DFT results

According to one-shot HSE06 on r2SCAN+rVV10 orbitals and geometries, a free-standing (110) slab of polar orthorhombic (Pca21) ZrO2 with 8 cation layers (ε_biaxial = -3%, bare slab, polar axis ∥ [001]) (remark: not checked against measurements) has a relative energy of the identically strained bulk counterpart (unstrained monoclinic P21/c bulk taken as zero) of 143.7 meV per cation. According to r2SCAN on r2SCAN+rVV10 geometries, a free-standing (100) slab of antipolar orthorhombic (Pbca) HfO2 with 6 cation layers (indices based on a 10.0 × 5.2 × 5.0 Å unit cell, -3% in-plane biaxial strain, no adsorbates) (remark: not checked against measurements) has a relative energy of the identically strained bulk counterpart (unstrained monoclinic P21/c bulk taken as zero) of 144.5 meV per cation.